Simulation summary

At the rev-vdW-DF2//r2SCAN+rVV10 level, the reaction Hf(MeCp)2Me(OMe) → C14H19HfO* + H* (by C-H scission; Hf(MeCp)2Me(OMe) = methoxo(methyl)bis(methylcyclopentadienyl)hafnium) at a full inhibitor layer of ethanol (bound by EtOH → C2H5O* + ½ H2; 6.7 per nm²), less one molecule per cell, on bare tungsten(110) (1.48 nm² supercell) (remark: not checked against measurements; the reference layer relaxed to a lower form) shows a transition-state energy (relative to the separated reactants) of 1.69 eV, an activation barrier (from the adsorbed state) of 2.27 eV and a shift of the transition-state energy by the inhibitor (inhibited less uninhibited surface, each at its best site) of 4.09 eV.
At the rev-vdW-DF2//r2SCAN+rVV10 level, the reaction MoO2Cl2 → MoO2Cl* + Cl* at a full inhibitor layer of acetylacetone (enol) (bound by Hacac + OH* → C5H7O2* + H2O; 3.3 per nm²), less one molecule per cell, on amorphous HfO2 with 6.7 OH per nm² (1.19 nm² cell) (remark: not checked against measurements; from a constrained structure, not a true saddle; one patch of a glass that a learned potential made; the top may be a constrained point on the way into the layer) shows a transition-state energy (relative to the separated reactants) of 0.35 eV and a shift of the transition-state energy by the inhibitor (inhibited less uninhibited surface, each at its best site) of 1.69 eV.
According to r2SCAN+rVV10, the reaction Ti-O + H2O → Ti-OH + H-O of one molecule with one Ti-O bond in TiO2 in non-crystalline form (single reaction site picked for a low TS: breaking bond 1.88 Å, first shell of attacked Ti 5 O, first shell of leaving O 3 Ti, angles to the bond at leaving atom 101° and 127°) (remark: barely checked against measurements; a learned potential made the glass; other bonds change too; probably about 0.2 eV too low, to judge by coupled cluster on molecules; the search is unsure in glasses with a metal; the attacked bond doesn't fully break) has a transition-state energy (relative to the free gas and the empty glass) of -0.31 eV and an activation barrier (from the molecule's lowest state beside the bond) of 0.74 eV.
At the HSE06-D3(BJ)//r2SCAN+rVV10 level, the reaction O-[C3H7Cl2Si]* + MoO2Cl2 → O-MoOCl2(O[C3H7Cl2Si])* at a full inhibitor layer of trichloro(propyl)silane (bound by Si(nPr)Cl3 + H* → SiC3H7Cl2* + HCl; 2.7 per nm²), less one molecule per cell, on amorphous Al2O3 surface with an OH density of 7.2 nm⁻² (1.11 nm² supercell) (remark: not checked against measurements; from a constrained structure, not a true saddle; one patch of a glass that a learned potential made; the slab has a lower form) shows a transition-state energy (relative to the separated reactants) of -0.17 eV and an activation barrier (from the adsorbed state) of 1.11 eV.
At the r2SCAN+rVV10 level, the reaction Ru(EtCp)2 → C14H17Ru* + H* (by C-H scission, on the surface's metal atoms; Ru(EtCp)2 = bis(ethylcyclopentadienyl)ruthenium) at a full inhibitor layer of bis(dimethylamino)dimethylsilane (bound by SiMe2(NMe2)2 → SiC4H12N* + C2H6N*; 1.1 per nm²) on pristine (100) surface of TiN (1.78 nm² supercell) (remark: not checked against measurements; from a constrained structure, not a true saddle) shows a transition-state energy (relative to the separated reactants) of 0.90 eV, an activation barrier (from the adsorbed state) of 1.68 eV and a shift of the transition-state energy by the inhibitor (inhibited less uninhibited surface, each at its best site) of 0.58 eV.
According to HSE06-D3(BJ)//r2SCAN+rVV10, the reaction N-H* + RuCpEt(CO)2 → N-RuEt(CO)2* + CpH (RuCpEt(CO)2 = dicarbonyl(cyclopentadienyl)(ethyl)ruthenium) at a full inhibitor layer of acetylacetone (enol) (bound by Hacac + NH2* → C5H7O2* + NH3; 3.4 per nm²) on amorphous Si3N4 with 4.3 NH2 and 4.3 NH per nm² (1.16 nm² cell) (remark: not checked against measurements; from a constrained structure, not a true saddle; its edge-sharing tetrahedra may be unusually reactive; one patch of a glass that a learned potential made; the slab has a lower form) has a transition-state energy (relative to the separated reactants) of 5.16 eV, an activation barrier (from the adsorbed state) of 5.82 eV and a shift of the transition-state energy by the inhibitor (inhibited less uninhibited surface, each at its best site) of 4.35 eV.
At the r2SCAN+rVV10 level, the reaction [C4H9S]* + MoO2Cl2 → Cl* + [C4H9S]MoO2Cl at a full inhibitor layer of butanethiol (bound by BuSH → C4H9S* + H*; 5.1 per nm²) on bare C54 TiSi2(001) surface (1.57 nm² supercell) (remark: not checked against measurements; from a constrained structure, not a true saddle; the slab has a lower form; the true top may be higher) shows a transition-state energy (relative to the separated reactants) of 0.24 eV and an activation barrier (from the adsorbed state) of 0.93 eV.
At the rev-vdW-DF2//r2SCAN+rVV10 level, the reaction Hf(MeCp)2Me(OMe) → Hf(MeCp)2(OMe)* + Me* (Hf(MeCp)2Me(OMe) = methoxo(methyl)bis(methylcyclopentadienyl)hafnium) at a full inhibitor layer of butylphosphonic acid (bound by BuPO3H2 → PC4H10O3* + ½ H2; 5.7 per nm²) on bare ruthenium(0001) (1.57 nm² supercell) (remark: not checked against measurements; a surface atom is drawn up, over an unknown barrier; the reference layer relaxed to a lower form; the top may be a constrained point on the way into the layer) shows a transition-state energy (relative to the separated reactants) of 6.81 eV and a shift of the transition-state energy by the inhibitor (inhibited less uninhibited surface, each at its best site) of 8.01 eV.
According to HSE06-D3(BJ)//r2SCAN+rVV10, the reaction O-H* + MoF6 → O-MoF5* + HF at a full inhibitor layer of ethanol (bound by EtOH + OH* → C2H5O* + H2O; 3.4 per nm²) on amorphous SiO2 surface with an OH density of 4.1 nm⁻² (1.45 nm² supercell) (remark: not checked against measurements; one patch of a glass that a learned potential made; the slab has a lower form) has a transition-state energy (relative to the separated reactants) of 1.34 eV, an activation barrier (from the adsorbed state) of 1.75 eV, a reaction energy (from the separated reactants to the adsorbed products) of 0.24 eV and a reaction energy (from the separated reactants to the separated products) of 0.48 eV.
According to HSE06-D3(BJ)//r2SCAN+rVV10, the reaction PH3(g) → PH2* + H* (dissociative adsorption; PH2 goes to the Si atom and H to the P atom) at the two atoms of one dimer (bare Si and bare P) on clean Si(001) 2×1 (2.36 nm² surface cell) (remark: r2SCAN+rVV10 missed its lab check on barriers; a lower path may exist; its electronic state is in doubt) has a transition-state energy (relative to the separated reactants) of -0.14 eV and a reverse barrier of 1.43 eV.
According to rev-vdW-DF2//r2SCAN+rVV10, the reaction [C4H9S]* + MoO2Cl2 → Cl* + [C4H9S]MoO2Cl at a full inhibitor layer of butanethiol (bound by BuSH → C4H9S* + ½ H2; 6.1 per nm²), less one molecule per cell, on bare copper(111) (1.48 nm² supercell) (remark: not checked against measurements; the top may be a constrained point on the way into the layer) has a transition-state energy (relative to the separated reactants) of -0.42 eV.
According to r2SCAN+rVV10, the reaction HfCl4 → HfCl3* + Cl* on (0001) facet of hexagonal La2O3 bearing 10.0 hydroxyl (OH) groups per square nanometer (1.20 nm² supercell) (remark: this method missed its lab check on barriers; other bonds change too; the slab has a lower form; the surface has many forms, and lower ones may exist) has a transition-state energy (relative to the separated reactants) of -3.19 eV.
At the r2SCAN+rVV10 level, the reaction O-H* + MoCl5 → O-MoCl4* + HCl at a full inhibitor layer of ethanol (bound by EtOH + OH* → C2H5O* + H2O; 3.4 per nm²) on amorphous MoO3 with 4.1 OH/nm² (model of the native oxide on Mo) (1.46 nm² supercell) (remark: not checked against measurements; from a constrained structure, not a true saddle; one patch of a glass that a learned potential made; the products lie above the transition state) shows a transition-state energy (relative to the separated reactants) of -0.60 eV and a shift of the transition-state energy by the inhibitor (inhibited less uninhibited surface, each at its best site) of -0.31 eV.
According to rev-vdW-DF2 on r2SCAN+rVV10 geometries, the reaction Si-H + NH3 → Si-NH2 + H2 of one molecule with one Si-H bond in hydrogenated amorphous silicon carbonitride (SiCN:H) with 39% H (modelled as Si36N22C28H54) (at one 1.5 Å bond picked for a low transition state, with the attacked Si bonded to 2 H, 1 N and 1 C, and the leaving H to 1 Si) (remark: barely checked against measurements; the glass is a bond-switching model; probably about 0.2 eV too low, to judge by coupled cluster on molecules; the highest of 2 saddles) has a transition-state energy (relative to the free gas and the empty glass) of 0.77 eV and an activation barrier (from the molecule's lowest state beside the bond) of 1.15 eV.
At the rev-vdW-DF2//r2SCAN+rVV10 level, the reaction O-[C3H9Si]* + Ru(EtCp)2 → O-Ru(EtCp)* + [C3H9Si]EtCp (Ru(EtCp)2 = bis(ethylcyclopentadienyl)ruthenium) at a full inhibitor layer of (dimethylamino)trimethylsilane (bound by SiMe3(NMe2) + H* → SiC3H9* + C2H7N; 3.9 per nm²) on amorphous Ta2O5 with 4.7 OH per nm² (1.27 nm² cell) (remark: not checked against measurements; from a constrained structure, not a true saddle; one patch of a glass that a learned potential made; the slab has a lower form) shows a transition-state energy (relative to the separated reactants) of 5.85 eV.
At the r2SCAN+rVV10 level, the reaction Si-O + HCl → Si-Cl + H-O of one molecule with one Si-O bond in organosilicate glass (SiCOH) with 25% of the bridging O atoms replaced by CH2 (Si32C16O48H32 supercell) (at one Si–O–Si linkage of 134°, 1.63 Å breaking bond selected for a low-energy saddle point, target Si bonded to 2 O and 2 C, leaving O to 2 Si) (remark: barely checked against measurements; the glass is a bond-switching model; probably about 0.2 eV too low, to judge by coupled cluster on molecules; the attacked bond doesn't fully break) shows a transition-state energy (relative to the free gas and the empty glass) of 0.85 eV and an activation barrier (from the molecule's lowest state beside the bond) of 1.31 eV.
At the r2SCAN+rVV10 level, the reaction Si-C + HF → Si-F + H-C of one molecule with one Si-C bond in amorphous hydrogenated silicon carbide (a-SiC:H) containing 42 at.% hydrogen (Si40C44H60 model) (avg. over 3 typical bond sites) (remark: barely checked against measurements; the glass is a bond-switching model; probably about 0.2 eV too low, to judge by coupled cluster on molecules; at some sites a higher saddle may lie on the way) shows a transition-state energy (relative to the free gas and the empty glass) of 1.91 eV and an activation barrier (from the molecule's lowest state beside the bond) of 1.93 eV.
According to PBE0-D3(BJ) on r2SCAN+rVV10 geometries, the reaction B-N + H2O → B-OH + H-N of one molecule with one B-N bond in amorphous SiBCN with 8% H (modelled as Si28B24N54C8H10) (at one 1.45 Å bond picked for a low transition state, with the attacked B bonded to 3 N, and the leaving N to 1 H and 2 B at angles of 104° and 118° to the bond) (remark: barely checked against measurements; the glass is a bond-switching model; this glass's gap and easiest reactions may be those of defects; probably about 0.2 eV too low, to judge by coupled cluster on molecules; the attacked bond doesn't fully break) has a transition-state energy (relative to the free gas and the empty glass) of -0.25 eV.
According to PBE0-D3(BJ) on r2SCAN+rVV10 geometries, the reaction Si-OH + NH3 → Si-NH2 + H2O of one molecule with one Si-OH bond in amorphous SiO2 with one OH group to six Si (modelled as Si36O75H6) (at one 1.61 Å bond picked as typical, with the attacked Si bonded to 4 O, and the leaving O to 1 H and 1 Si at an angle of 119° to the bond) (remark: barely checked against measurements; the glass is a bond-switching model; probably about 0.2 eV too low, to judge by coupled cluster on molecules) has a transition-state energy (relative to the free gas and the empty glass) of 1.28 eV and an activation barrier (from the molecule's lowest state beside the bond) of 1.69 eV.
According to r2SCAN+rVV10, the reaction Ru(EtCp)2 → C14H17Ru* + H* (by C-H scission; Ru(EtCp)2 = bis(ethylcyclopentadienyl)ruthenium) at a full inhibitor layer of butanal (bound by butanal → C4H7O* + ½ H2; 6.1 per nm²) on bare cobalt(0001) (1.47 nm² supercell) (remark: not checked against measurements; a structure isn't fully relaxed; from a constrained structure, not a true saddle; the inhibitors move aside, over an unknown barrier) has a transition-state energy (relative to the separated reactants) of 3.85 eV, an activation barrier (from the adsorbed state) of 4.36 eV and a shift of the transition-state energy by the inhibitor (inhibited less uninhibited surface, each at its best site) of 4.46 eV.
According to rev-vdW-DF2//r2SCAN+rVV10, the reaction [C4H10O3P]* + Mo(PhEt)2 → [C4H10O3P]Mo(PhEt)* + PhEt (Mo(PhEt)2 = bis(ethylbenzene)molybdenum) at a full inhibitor layer of butylphosphonic acid (bound by BuPO3H2 → PC4H10O3* + ½ H2; 5.9 per nm²), less one molecule per cell, on bare molybdenum(110) (1.54 nm² supercell) (remark: not checked against measurements; from a constrained structure, not a true saddle; its electronic state is in doubt; the reference layer relaxed to a lower form) has a transition-state energy (relative to the separated reactants) of 5.10 eV and an activation barrier (from the adsorbed state) of 5.55 eV.